transition-state theory on rev-vdW-DF2//r2SCAN+rVV10 (no better than guessing on published processes) run on bare TiN(100) substrate compared with an amorphous Si3N4 substrate exposing 4.3 NH2 and 4.3 NH sites per nm², initial uptake of ZrCl4 after the inhibitor butanethiol (100 Pa; a layer with a one-molecule gap in each cell wherever it stays), 10 Pa precursor partial pressure (remark: this method missed its lab check on sticking probabilities; first steps on ideal surfaces, not a film's selectivity; one patch of a glass that a learned potential made; the slab has a lower form; this approach missed its lab check on selectivity; uptake on Si3N4 may be too high; uptake on TiN(100) is rough) finished: log₁₀ of the uptake-rate ratio of TiN(100) to Si3N4 at 150 °C = -17.0, log₁₀ of the uptake-rate ratio of TiN(100) to Si3N4 at 250 °C = -14.8, log₁₀ of the uptake-rate ratio of TiN(100) to Si3N4 at 350 °C = -13.2